Simulation summary

Al7BN8 (#8), Sn at the B position (SnB), ordered alloy by r2SCAN with HSE06 band edges (remark: the host's gap may be too narrow; this method missed its lab check) => transition level above valence band (+1/-1) 3.89 eV, transition level below conduction band (+1/-1) 1.20 eV
α-Sb2Te3, Zn at the Sb position (ZnSb) by DD-RSH-CAM + a hydrogenic model with r2SCAN's band mass (remark: an unsure finite-size correction; spin-orbit coupling matters here, and is left out; this method missed its lab check) => transition level above valence band (0/-1) 0.00 eV, transition level below conduction band (0/-1) 0.28 eV
4H-SiC, O at the C position adjacent to a vacancy on the Si sublattice (OC–VSi), on a hexagonal C lattice site and a quasi-cubic Si lattice site, total spin moment 2 μB in the 0 charge state and 1 μB in the -1 charge state by DFT-HSE06 => transition level above valence band (0/-1) 1.97 eV, transition level below conduction band (0/-1) 1.17 eV
monoclinic Ga2O3, native O interstitial adjacent to a native O interstitial (O_i–O_i), most favourable atomic arrangement for each defect charge by DD-r2SCAN (remark: not checked against measurements) => transition level above valence band (+2/0) 1.93 eV, pressure coefficient of the transition level's height above the valence band (+2/0) 5 meV/GPa, pressure coefficient of the transition level's depth below the conduction band (+2/0) 40 meV/GPa
free-standing 1T-SnS2 monolayer with Ga at the Sn site by rev-vdW-DF2 (remark: such values missed their lab check) => transition level above valence band (+1/-1) 0.62 eV, transition level below conduction band (+1/-1) 0.86 eV, transition level relative to the vacuum level (+1/-1) -6.32 eV
monoclinic HfO2 (#14), F in an interstitial position adjacent to H in an interstitial position (F_i–H_i), M_tot = 0 μ_B at q = 0, M_tot = 1 μ_B at q = -1 by DFT-r2SCAN (remark: one charge is never the lowest (negative U); one charge would lose its carrier to a band; this method missed its lab check) => transition level above valence band (0/-1) 4.71 eV, transition level below conduction band (0/-1) -0.13 eV
cubic Y2O3 (Ia-3), N on O's site next to interstitial H, in its lowest form at each charge by DFT-HSE06 (remark: the pair may not be bound; not checked against measurements) => transition level above valence band (0/-2) 4.54 eV, pressure coefficient of the transition level's height above the valence band (0/-2) 15 meV/GPa, pressure coefficient of the transition level's depth below the conduction band (0/-2) 14 meV/GPa
α-As2Se3, P in an interstitial position (P_i) by DFT-HSE06 (remark: a lower state may be missing; this method missed its lab check) => transition level above valence band (+3/+1) 0.52 eV, transition level below conduction band (+3/+1) 1.54 eV, transition level above valence band (+1/-1) 0.85 eV, transition level below conduction band (+1/-1) 1.21 eV
alpha-Al2O3 (#167), vacancy on the O sublattice (VO), M_tot = 0 μ_B at q = +2, M_tot = 1 μ_B at q = +1 by DFT-r2SCAN (remark: this method missed its lab check) => transition level above valence band (+2/+1) 2.62 eV, transition level below conduction band (+2/+1) 4.53 eV
Ag adatom on free-standing monolayer phosphorene by rev-vdW-DF2 (remark: such values missed their lab check) => transition level above valence band (+1/0) 0.25 eV, transition level below conduction band (+1/0) 0.53 eV, transition level relative to the vacuum level (+1/0) -4.90 eV
ZnInGaO4 (R3m), La on Zn's site by DD-RSH-CAM + a hydrogenic model with r2SCAN's band mass (remark: less sure for a partly filled d or f shell; the host's gap may be too wide; this method missed its lab check) => transition level above valence band (+1/0) 4.44 eV, transition level below conduction band (+1/0) 0.03 eV
hexagonal BN, Cl at the N position (ClN) by r2SCAN+rVV10 with HSE06 band edges (remark: a charge may not be stable; the host's gap may be too narrow) => transition level above valence band (+1/0) 2.12 eV, transition level below conduction band (+1/0) 3.40 eV
rhombohedral NbLiO3 (#161), Ge at the Nb position (GeNb) by DFT-HSE06 (remark: the host's gap is unsure; not checked against measurements) => transition level above valence band (+3/-1) 1.52 eV, transition level below conduction band (+3/-1) 3.71 eV
Te adatom on a freestanding GaTe monolayer by dielectric-dependent range-separated hybrid r2SCAN (remark: such values missed their lab check) => transition level above valence band (+1/0) 0.39 eV, transition level below conduction band (+1/0) 2.44 eV, transition level relative to the vacuum level (+1/0) -5.70 eV, transition level above valence band (0/-1) 2.66 eV, transition level below conduction band (0/-1) 0.18 eV, transition level relative to the vacuum level (0/-1) -3.43 eV
GaN, W in an interstitial position (W_i), most favourable atomic arrangement for each defect charge by DFT-r2SCAN (remark: not checked against measurements) => transition level above valence band (+4/+3) 0.34 eV, pressure coefficient of the transition level's height above the valence band (+4/+3) -10 meV/GPa, pressure coefficient of the transition level's depth below the conduction band (+4/+3) 46 meV/GPa
InP, vacancy on the In sublattice (VIn), most favourable atomic arrangement for each defect charge by DFT-r2SCAN => transition level above valence band (-2/-3) 0.70 eV, pressure coefficient of the transition level's height above the valence band (-2/-3) -16 meV/GPa, pressure coefficient of the transition level's depth below the conduction band (-2/-3) 102 meV/GPa
2H-MoS2 (#194), Mn at the Mo position (MnMo) by r2SCAN+rVV10 with HSE06 band edges (remark: a lower state may be missing; less sure for a partly filled d or f shell; this method missed its lab check) => transition level above valence band (+1/0) 0.23 eV, transition level below conduction band (+1/0) 1.24 eV
an adatom of Au on free-standing monolayer 2H-WSe2 by dielectric-dependent range-separated hybrid r2SCAN (remark: such values missed their lab check) => transition level above valence band (+1/0) 0.38 eV, transition level below conduction band (+1/0) 2.19 eV, transition level relative to the vacuum level (+1/0) -5.38 eV, transition level above valence band (0/-1) 1.90 eV, transition level below conduction band (0/-1) 0.68 eV, transition level relative to the vacuum level (0/-1) -3.87 eV
AlSb, Mn at the Al position (MnAl) by r2SCAN+rVV10 with HSE06 band edges (remark: spin-orbit coupling matters here, and is left out; less sure for a partly filled d or f shell; this method missed its lab check) => transition level above valence band (0/-1) 0.24 eV, transition level below conduction band (0/-1) 1.52 eV
Ru_i in amorphous Zn2SiO4, mean of per-cell minimum-energy sites by r2SCAN+rVV10 on r2SCAN geometries (remark: not checked against measurements; a learned potential made the glass) => transition level above valence band (+4/+3) 0.45 eV, transition level above valence band (+3/+2) 1.18 eV, transition level above valence band (+2/+1) 1.49 eV, transition level above valence band (+1/0) 2.24 eV
amorphous indium gallium oxide (In:Ga = 1:1 in atomic ratio) with interstitial oxygen, where the defect of charge 0 is a peroxide species, first O coordinated to Ga at 1.90 Å and In at 2.43 Å, second to In at 2.12 and 2.14 Å by DFT-r2SCAN (remark: a learned potential made the glass; not checked against measurements, and a related check on crystals missed; one site in one model) => transition level above valence band (0/-2) 0.92 eV
rhombohedral AlF3, B at the Al position (BAl) by DFT-HSE06 (remark: the host's gap may be too narrow) => transition level above valence band (+2/+1) 1.03 eV, transition level below conduction band (+2/+1) 9.50 eV, transition level above valence band (+1/0) 1.77 eV, transition level below conduction band (+1/0) 8.77 eV, transition level above valence band (0/-1) 9.61 eV, transition level below conduction band (0/-1) 0.92 eV
B-Ta2O5, Se at the O position (SeO), occupying 8f with 2 Ta neighbours at an average 1.92 Å by G0W0 from r2SCAN + r2SCAN relaxation energies (remark: an unsure finite-size correction; the host's gap is unsure; not converged with the cell's size; not checked against measurements) => transition level above valence band (+6/+4) 1.79 eV
alpha-quartz SiO2, Gd at the Si position (GdSi) by DD-RSH-CAM (remark: the carriers may be the host's own; a charge may not be stable; the host's gap may be too wide; this method missed its lab check; 4f levels left out) => transition level above valence band (+3/+1) 2.52 eV, transition level below conduction band (+3/+1) 8.40 eV
Sb atom adsorbed on the surface of a freestanding 1T-HfS2 monolayer by rev-vdW-DF2 (remark: depends on the cell's size; such values missed their lab check) => transition level above valence band (0/-1) 1.34 eV, transition level below conduction band (0/-1) -0.12 eV, transition level relative to the vacuum level (0/-1) -5.18 eV
β-Si3N4, O in an interstitial position (O_i) by r2SCAN with HSE06 band edges (remark: a lower state may be missing; the host's gap may be too narrow) => transition level above valence band (0/-1) 2.38 eV, transition level below conduction band (0/-1) 3.39 eV, transition level above valence band (-1/-2) 2.72 eV, transition level below conduction band (-1/-2) 3.04 eV
C (Fd-3m), Sb on C's site by DFT-HSE06 (remark: a less sure level; may be too deep; the host's gap may be too narrow; not converged with the cell's size; this method missed its lab check) => transition level above valence band (+1/0) 4.89 eV, transition level below conduction band (+1/0) 0.41 eV
interstitial Cu in a-SiCN:H with 39 at.% H, mean of per-cell minimum-energy sites by r2SCAN+rVV10 on r2SCAN geometries (remark: not checked against measurements; the glass is a bond-switching model) => transition level above valence band (+1/-1) 1.86 eV
2H-MoTe2 (#194), As at the Mo position (AsMo) by G0W0 from r2SCAN + r2SCAN+rVV10 relaxation energies (remark: a charge may not be stable; not converged with the cell's size; not checked against measurements) => transition level above valence band (-1/-2) 1.05 eV
C_S in free-standing puckered monolayer GeS by r2SCAN+rVV10 (remark: such values missed their lab check) => transition level above valence band (+1/0) -0.32 eV, transition level below conduction band (+1/0) 2.30 eV, transition level relative to the vacuum level (+1/0) -5.65 eV, transition level above valence band (0/-1) 1.23 eV, transition level below conduction band (0/-1) 0.75 eV, transition level relative to the vacuum level (0/-1) -4.10 eV
AlN, Y at the Al position adjacent to a vacancy on the Al sublattice (YAl–VAl), total magnetization (μB): 2 for q = +1, 3 for q = 0, metastable minimum for q = 0 by DFT-r2SCAN (remark: the same atoms are lower as another defect; a lower electronic state was found; this method missed its lab check) => transition level above valence band (+1/0) 2.72 eV, transition level below conduction band (+1/0) 2.19 eV
one excess Ca atom in amorphous carbon hydrogenated to 36 at.% H, mean of per-cell minimum-energy sites by DFT-r2SCAN (remark: not checked against measurements; the glass is a bond-switching model; charge or spin leaves the guest in some cells) => transition level above valence band (+2/+1) 0.01 eV